{"compound": "A-type yttrium oxide", "space_group": "P-3m1", "system": "point defect Rh(Y), sublattice concentration 1/12", "method": "DD-RSH-CAM", "calculated largest gap near E_F [eV]": 5.839, "calculated occupied-unoccupied gap [eV]": 5.839, "measured": "undoped Y2O3 (Ia-3): band gap = 5.6 eV (approximate)"}
{"compound": "cubic MgNbOsGa", "space_group": "F-43m", "method": "MS1", "electron effective mass [mₑ]": 0.36}